Computed values

[PBEsol] CdSnAsSb in #24: formation energy = -0.02 eV/atom
[MACE-MPA-0 (machine-learned potential)] InLaSe3 in #11: formation energy = -1.23 eV/atom